DFT results

KTlTcF6 (space group P-31c) by r²SCAN -> n-type DOS effective mass 19 m_e, NC (300 K) 2e+21 cm^-3, separation between the lowest conduction band and the next one of the same spin 0.00 eV, hole effective mass 14 m_e, valence band DOS mass 14 m_e, Nv at 300 K 1.3e+21 cm^-3
Li8PuO6 (space group R-3) by r²SCAN -> n-type DOS effective mass 4.9 m_e, NC (300 K) 2.7e+20 cm^-3, separation between the lowest conduction band and the next one of the same spin 0.64 eV, energy separation to the opposite-spin conduction band minimum 1.10 eV, hole effective mass 25 m_e, valence band DOS mass 9.1 m_e
CsLiTeBr6 (space group P312) by r²SCAN+rVV10 -> n-type DOS effective mass 4.1 m_e, NC (300 K) 2.1e+20 cm^-3, energy separation between the two lowest conduction bands 0.14 eV, hole effective mass 13 m_e, valence band DOS mass 19 m_e, Nv at 300 K 2.1e+21 cm^-3
Ba2Bi2Se5 (space group P-3m1) by r²SCAN+rVV10 -> n-type DOS effective mass 0.38 m_e, NC (300 K) 5.8e+18 cm^-3, energy separation between the two lowest conduction bands 0.03 eV, hole effective mass 0.73 m_e, valence band DOS mass 0.99 m_e, Nv at 300 K 2.5e+19 cm^-3
DyOF (space group R-3m) by r²SCAN -> n-type DOS effective mass 5.1 m_e, NC (300 K) 2.9e+20 cm^-3, energy separation between the two lowest conduction bands 1.63 eV, hole effective mass 2.8 m_e, valence band DOS mass 8.4 m_e, Nv at 300 K 6.1e+20 cm^-3
Ba3Cr2O6 (space group R-3c) by r²SCAN+U -> n-type DOS effective mass 6.2 m_e, NC (300 K) 3.9e+20 cm^-3, separation between the lowest conduction band and the next one of the same spin 0.00 eV, energy separation to the opposite-spin conduction band minimum 0.49 eV, hole effective mass 8.6 m_e, valence band DOS mass 15 m_e
GaF3 (space group Pnma) by r²SCAN -> n-type DOS effective mass 0.51 m_e, NC (300 K) 9.1e+18 cm^-3, energy separation between the two lowest conduction bands 2.55 eV, hole effective mass 10 m_e, valence band DOS mass 17 m_e, Nv at 300 K 1.7e+21 cm^-3
K3NaOs2O8 (space group P-3m1) by r²SCAN -> n-type DOS effective mass 12 m_e, NC (300 K) 1e+21 cm^-3, separation between the lowest conduction band and the next one of the same spin 0.00 eV, hole effective mass 13 m_e, valence band DOS mass 12 m_e, Nv at 300 K 1e+21 cm^-3
SrSmCuSe2S (space group Cmcm) by r²SCAN -> n-type DOS effective mass 0.62 m_e, NC (300 K) 1.2e+19 cm^-3, energy separation between the two lowest conduction bands 0.41 eV, hole effective mass 1.0 m_e, valence band DOS mass 1.3 m_e, Nv at 300 K 3.8e+19 cm^-3
Sr5SnS6 (space group C2/m) by r²SCAN+rVV10 -> n-type DOS effective mass 1.0 m_e, NC (300 K) 2.7e+19 cm^-3, energy separation between the two lowest conduction bands 0.58 eV, hole effective mass 2.8 m_e, valence band DOS mass 4.1 m_e, Nv at 300 K 2.1e+20 cm^-3
Zn2(BO3)(OH) (space group P21) by r²SCAN -> n-type DOS effective mass 0.47 m_e, NC (300 K) 8e+18 cm^-3, energy separation between the two lowest conduction bands 3.19 eV, hole effective mass 2.5 m_e, valence band DOS mass 9.3 m_e, Nv at 300 K 7.1e+20 cm^-3
Ba3Al3P5 (space group R-3c) by r²SCAN+rVV10 -> n-type DOS effective mass 3.3 m_e, NC (300 K) 1.5e+20 cm^-3, energy separation between the two lowest conduction bands 0.00 eV, hole effective mass 1.8 m_e, valence band DOS mass 3.3 m_e, Nv at 300 K 1.5e+20 cm^-3